Computed values

compound  symmetry  functional  result
Li₄Ni₃Zn₃  #160  r2SCAN  density 5.51 g/cm³; states at Fermi level 0.416 per eV per atom
CaCu  #221  LDA  volume 20.0 Å³ per atom
Pt₂Tl  #194  r2SCAN  calculated band gap 0.00 eV
RbCl₃  #62  HSE06  calculated least direct gap 4.04 eV